Simulation summary

cation-codoped polar orthorhombic ZrO2 containing Sc (12.5% of cation sites) and Ta (12.5% of cation sites) (0 GPa, one Zr24Sc4Ta4O64 quasirandom supercell, spatially uniform +P to −P switching, tetragonal pathway) was studied in LDA (remark: not checked against measurements), where its switching barrier equals 49.6 meV per formula unit, its energy of the reversed state relative to the start, with the dopants left in place equals -0.5 meV per formula unit and its spontaneous polarization (half the charge switched along c) equals 57.3 μC/cm².
Within r2SCAN+rVV10, vacancy-compensated Zn-doped wurtzite GaN (Zn on 18.8% of cation sites, vacancies on 6.25% of N sites) (zero external stress, single Ga39Zn9N45 SQS cell, lowest-lying free (unconstrained) switching path found, 48-f.u. cell) (remark: not checked against measurements) is found to have a switching barrier of 96.7 meV per formula unit.
Within LDA, the polar Pca2₁ phase of Hf0.5Zr0.5O2 with 6.25 cat.% Ti (film orientation (111), biaxial strain -3%, one Hf15Zr15Ti2O64 SQS, switching path: uniform, via Pbcm, oxygen through the cation planes) (remark: not checked against measurements) is found to have a switching barrier of 101.0 meV per formula unit, an energy of the reversed state relative to the start, with the dopants left in place of -3.4 meV per formula unit and a spontaneous polarization (half the charge switched along c) of 64.2 μC/cm².
cation-codoped polar orthorhombic ZrO2 containing In (12.5% of cation sites) and Nb (12.5% of cation sites) (stress-free, single Zr24In4Nb4O64 special quasirandom structure, collective polarization reversal through the Pbcm intermediate with oxygen crossing the cation planes) was studied in r2SCAN+rVV10 (remark: not checked against measurements), where its switching barrier equals 118.9 meV per formula unit, its energy of the reversed state relative to the start, with the dopants left in place equals 2.4 meV per formula unit and its spontaneous polarization (half the charge switched along c) equals 67.3 μC/cm².
polar orthorhombic (Pca21) HfO2 with Y on 6.25% of the cation sites and Ta on 6.25% of the cation sites (stress-free, one quasi-random Hf28Y2Ta2O64 cell, uniform polarization reversal with the polar and spacer layers swapping roles) was studied in r2SCAN+rVV10 (remark: not checked against measurements; another path to the same state is lower), where its switching barrier equals 81.3 meV per formula unit.
Within r2SCAN+rVV10, magnesium-doped wurtzite ZnO (50% of cation sites) with dopants filling consecutive basal planes in turn (σ = 0, Zn24Mg24O48 cell, uniform +P → layered hexagonal → −P switching) (remark: not checked against measurements) is found to have a switching barrier of 33.0 meV per formula unit and an energy of the reversed state relative to the start, with the dopants left in place of 0.0 meV per formula unit.
Within r2SCAN+rVV10, the polar Pca2₁ phase of ZrO2 with 6.25 cat.% Co and compensating vacancies on 3.12% of O sites (0 GPa, one Zr30Co2O62 quasirandom supercell, spatially uniform +P to −P switching, tetragonal pathway) (remark: not checked against measurements; probably an upper bound) is found to have a switching barrier of 23.5 meV per formula unit.
Within LDA, the polar Pca2₁ phase of Hf0.5Zr0.5O2 with 6.25 cat.% Ge ((111) layer, -1% biaxial strain, one quasi-random Hf15Zr15Ge2O64 structure, lowest polarization-inversion path found with no constraint on the path, 32 formula units) (remark: not checked against measurements) is found to have a switching barrier of 12.4 meV per formula unit.
polar orthorhombic (Pca21) ZrO2 with Ge on 3.12% of the cation sites (stress-free, one quasi-random Zr31GeO64 cell, uniform polarization reversal through the tetragonal structure) was studied in r2SCAN+rVV10 (remark: not checked against measurements), where its switching barrier equals 21.9 meV per formula unit, its energy of the reversed state relative to the start, with the dopants left in place equals 0.1 meV per formula unit and its spontaneous polarization (half the charge switched along c) equals 48.9 μC/cm².
Within PBEsol, Al,Ce-codoped polar orthorhombic (Pca2_1) HfO2 with Al on 12.5% and Ce on 6.25% of the cation sites and compensating vacancies on 3.12% of the O sites (stress-free, single Hf26Al4Ce2O62 special quasirandom structure, collective polarization reversal through the Pbcm intermediate with oxygen crossing the cation planes) (remark: not checked against measurements) is found to have a switching barrier of 174.5 meV per formula unit, an energy of the reversed state relative to the start, with the dopants left in place of 6.9 meV per formula unit and a spontaneous polarization (half the charge switched along c) of 81.1 μC/cm².
wurtzite GaN co-doped with Mg (12.5% of cation sites) and Si (12.5% of cation sites) (zero external stress, single Ga36Mg6Si6N48 SQS cell, lowest-lying free (unconstrained) switching path found, 48-f.u. cell) was studied in r2SCAN+rVV10 (remark: not checked against measurements), where its switching barrier equals 97.7 meV per formula unit.
Within LDA, wurtzite-type Al0.75Sc0.25N with yttrium substituted on 8.33% of the cation sites (zero external stress, single Al32Sc12Y4N48 SQS cell, lowest-lying free (unconstrained) switching path found, 48-f.u. cell) (remark: not checked against measurements) is found to have a switching barrier of 62.0 meV per formula unit.
cation-codoped polar orthorhombic HfO2 containing Al (3.12% of cation sites) and Ta (3.12% of cation sites) (zero external stress, single Hf30AlTaO64 SQS cell, lowest-lying free (unconstrained) switching path found, 32-f.u. cell) was studied in r2SCAN+rVV10 (remark: not checked against measurements), where its switching barrier equals 61.3 meV per formula unit.
Within r²SCAN, wurtzite AlN co-doped with Mg (12.5% of cation sites) and Hf (12.5% of cation sites) (zero stress, single Al36Mg6Hf6N48 SQS, homogeneous polarization switching via the nonpolar h-BN-like phase) (remark: not checked against measurements) is found to have a switching barrier of 125.4 meV per formula unit, an energy of the reversed state relative to the start, with the dopants left in place of -6.3 meV per formula unit and a spontaneous polarization (half the charge switched along c) of 119.0 μC/cm².
Within HSE06 on r2SCAN+rVV10 geometries, cation-codoped polar orthorhombic HfO2 containing Y (12.5% of cation sites) and Nb (12.5% of cation sites) (stress-free, single Hf24Y4Nb4O64 special quasirandom structure, collective polarization reversal through the Pbcm intermediate with oxygen crossing the cation planes) (remark: not checked against measurements) is found to have a switching barrier of 168.2 meV per formula unit.
Within PBEsol, Al,Ga-codoped polar orthorhombic (Pca2_1) Hf0.5Zr0.5O2 with Al on 3.12% and Ga on 3.12% of the cation sites and compensating vacancies on 1.56% of the O sites (stress-free cell, one SQS of composition Hf15Zr15AlGaO63, uniform +P to -P reversal, polar ↔ spacer layers) (remark: not checked against measurements) is found to have a switching barrier of 43.9 meV per formula unit, an energy of the reversed state relative to the start, with the dopants left in place of 23.6 meV per formula unit and a spontaneous polarization (half the charge switched along c) of 45.8 μC/cm².
the polar Pca2₁ phase of HfO2 with 3.12 cat.% Mg and compensating vacancies on 1.56% of O sites ((111) film with εxx = εyy = +3% in the film plane, one Hf31MgO63 SQS supercell, homogeneous reversal, former spacer layers carrying the polarization afterwards and former polar layers acting as spacers) was studied in r²SCAN (remark: not checked against measurements; another path to the same state is lower), where its switching barrier equals 25.9 meV per formula unit.
Within LDA, polar orthorhombic (Pca21) ZrO2 with Gd on 3.12% of the cation sites and Ta on 3.12% of the cation sites (stress-free, one quasi-random Zr30GdTaO64 cell, lowest unconstrained path found for polarization reversal in 32 formula units) (remark: not checked against measurements) is found to have a switching barrier of 27.7 meV per formula unit.
wurtzite-type AlN with lutetium substituted on 33.3% of the cation sites ((0001) layer, 0% biaxial strain, one quasi-random Al32Lu16N48 structure, lowest polarization-inversion path found with no constraint on the path, 48 formula units) was studied in LDA (remark: not checked against measurements), where its switching barrier equals 53.2 meV per formula unit.
the polar Pca2₁ phase of HfO2 with 6.25 cat.% Ce ((001) layer, -2% biaxial strain, one quasi-random Hf30Ce2O64 structure, lowest polarization-inversion path found with no constraint on the path, 32 formula units) was studied in r²SCAN (remark: not checked against measurements; the path passes a structure below both polar states), where its switching barrier equals 36.3 meV per formula unit.
Within LDA, wurtzite-type Ga0.75Sc0.25N with yttrium substituted on 8.33% of the cation sites (zero external stress, single Ga32Sc12Y4N48 SQS cell, lowest-lying free (unconstrained) switching path found, 48-f.u. cell) (remark: not checked against measurements) is found to have a switching barrier of 76.7 meV per formula unit.
ZrO2 in the polar orthorhombic Pca2_1 phase (coherent (nucleation-free) switching via the tetragonal phase, (111) film, -3% biaxial strain) was studied in r²SCAN (remark: not checked against measurements; the tetragonal structure is distorted), where its switching barrier equals 18.8 meV per formula unit and its spontaneous polarization (half the charge switched along c) equals 57.9 μC/cm².
Within LDA, Al,Sc-codoped polar orthorhombic (Pca2_1) HfO2 with Al on 3.12% and Sc on 3.12% of the cation sites and compensating vacancies on 1.56% of the O sites (zero external stress, single Hf30AlScO63 SQS cell, lowest-lying free (unconstrained) switching path found, 32-f.u. cell) (remark: not checked against measurements) is found to have a switching barrier of 54.6 meV per formula unit.
Within r²SCAN, polar orthorhombic (space group No. 29) HfO2 with Ca on 3.12% of cation sites, compensating V_O on 1.56% and uncompensated V_O on 1.56% of O sites (0 GPa, one Hf31CaO62 quasirandom supercell, spatially uniform +P to −P switching, tetragonal pathway) (remark: not checked against measurements) is found to have a switching barrier of 72.6 meV per formula unit, an energy of the reversed state relative to the start, with the dopants left in place of 24.9 meV per formula unit and a spontaneous polarization (half the charge switched along c) of 47.8 μC/cm².